crystal; system; theory; remark; result
H2 adsorbate on a bare α-Al2O3(0001) slab; coverage 0.73 per nm², intact; RPBE-D3//r2SCAN+rVV10; -; adsorption energy, negative when adsorption is favourable -0.16 eV
HfCl4 on the (101) surface of α-cristobalite SiO2 carrying 4.9 NH2 groups per nm²; coverage 0.61 per nm², intact; rev-vdW-DF2//r2SCAN+rVV10; "not checked against measurements; the surface is metastable, as it has a lower form"; adsorption energy, negative when adsorption is favourable -1.43 eV
cyclo[C(CCH)CHCHCHCHCH] adsorbed on Mo(110) precovered with 10.7 O per nm²; 1.12 nm² cell; r2SCAN+rVV10//rev-vdW-DF2; "the same calculation in rev-vdW-DF2 missed its lab check on clean surfaces; the layer rearranges into a higher form than its reference, and a lower one may exist; the layer has a lower arrangement that the search missed"; "surface binding energy of the adsorbate, Eb (negative if bound) -4.01 eV; weakening of adsorption relative to the clean surface (positive if weaker) 2.11 eV"
Ti(NMe2)4 adsorbed on bare Ru(0001); coverage 0.99 per nm², intact; vdW-DF2; the same calculation in r2SCAN+rVV10 missed its lab check; adsorption energy, negative when adsorption is favourable -1.56 eV
B2H6/Ge(100)-(2×1)-Cl (one Cl bonded to each dimer atom); coverage 0.78 per nm², intact; r2SCAN+rVV10; not checked against measurements; adsorption energy, negative when adsorption is favourable -0.19 eV
Br2 adsorbed on Si(100)-(2×1), with one H on each dimer atom; coverage 0.85 per nm², intact; RPBE-D3//r2SCAN+rVV10; "not checked against measurements; at best metastable, as a reacted form is lower in r2SCAN+rVV10"; adsorption energy, negative when adsorption is favourable -0.34 eV
HCHO adsorbed on Si-terminated C49-TiSi2(021) (axes a < c < b); -; RPBE//rev-vdW-DF2; "the same calculation in rev-vdW-DF2 missed its lab check; the surface itself rearranges"; "surface binding energy of the adsorbate, Eb (negative if bound) -1.13 eV; reaction energy to form it from the gases CH4, H2O and H2 1.24 eV"
SiPh(OMe)3 adsorbed on β-Si3N4(0001) with 6.0 NH2 and 6.0 NH per nm²; coverage 0.67 per nm², intact; RPBE-D3//r2SCAN+rVV10; not checked against measurements; adsorption energy, negative when adsorption is favourable -0.81 eV
adsorbed TaF5 on the hydroxylated (-111) surface of monoclinic HfO2, with 2.3 terminal and 2.3 bridging OH groups per nm²; coverage 0.76 per nm², intact; HSE06-D3//r2SCAN+rVV10; "not checked against measurements; partly dissociated, with a bond stretched by over 18%; distant slab atoms move, so it may depend on the cell's size; counts from the monomer, though the vapour can be largely dimers; a bond of the surface opens"; adsorption energy, negative when adsorption is favourable -3.51 eV
Al/Co-terminated CoAl(110) with adsorbed Co(CO)4; -; RPBE//rev-vdW-DF2; "the same calculation in rev-vdW-DF2 missed its lab check; some starts fell apart, so it may be short-lived"; "surface binding energy of the adsorbate, Eb (negative if bound) -2.41 eV; formation energy ΔEf with respect to solid cobalt and gaseous CH4, H2O and H2 6.27 eV"
WF6 adsorbed on the clean Cu2O(111) surface; coverage 0.81 per nm², intact; r2SCAN+rVV10; not checked against measurements; adsorption energy, negative when adsorption is favourable -1.40 eV
WOI2 adsorbed on the W(110) surface; -; rev-vdW-DF2; "this method missed its lab check; some starts fell apart, so it may be short-lived"; "surface binding energy of the adsorbate, Eb (negative if bound) -6.17 eV; formation energy ΔEf with respect to solid tungsten and gaseous HI, H2O and H2 -4.66 eV"